1. hexagonal La2O3 in P-3m1, Gd on La's site: DFT-HSE06 d_min(Gd–O), q = +2 2.23 angstrom, off-centre displacement of the Gd atom at charge +2 0.31 angstrom, d_min(Gd–O), q = 0 2.28 angstrom, off-centre displacement of the Gd atom at charge 0 0.06 angstrom, d_min(Gd–O), q = -1 2.25 angstrom, off-centre displacement of the Gd atom at charge -1 0.07 angstrom
2. t-zirconia, Gd dopant on a Zr site: DFT-HSE06 (remark: this charge state isn't settled) d_min(Gd–O), q = +1 2.20 angstrom, off-centre displacement of the Gd atom at charge +1 0.06 angstrom, d_min(Gd–O), q = -1 2.26 angstrom, off-centre displacement of the Gd atom at charge -1 0.00 angstrom